First-principles data

## MgZnO2 (Pmc21) with Sn on 12.5% of the Mg sites (2.6×10²¹ cm⁻³), ordered alloy, periodic array of neutral dopants, at the undoped r2SCAN lattice, no spin-orbit coupling
TASK on r²SCAN geometries results
remark: not checked against measurements; the host is distorted throughout the cell
theoretical mean energy of the Sn s level in the gap (above the valence band edge): 1.53 eV
theoretical bottom of the Sn s level in the gap (above the valence band edge): 1.24 eV
theoretical top of the Sn s level in the gap (above the valence band edge): 1.67 eV
filling of the Sn s level in the gap: 100 %
share on Sn of the Sn s level in the gap: 30 %